[Te(C₆H₅O₇)(OH)₄]⁻ dissolved in water, octahedral, singlet, ligand bound by 1 alcohol O and 1 carboxyl O, protonated at carboxyl O; ligand, in any protonation state: citrate by B3LYP-D4/C-PCM with 12 explicit outer waters → mean bond length from Te to the ligand's alcohol O 1.998 Å, average Te–O(carboxyl) bond length 2.063 Å, d_avg(Te–OH) 1.945 Å, number of H-bonds donated to outer-shell waters 3, number of hydrogen bonds donated to the solute by outer-shell water molecules 7